Simulation summary

We ran vdW-DF-cx on Al$_{2}$TaC$_{2}$ (No. 12) (C2/m-ordered) (remark: doubtful: it includes the strain energy of another functional's geometry) and found that its formation energy per atom is 0.0 eV atom⁻¹.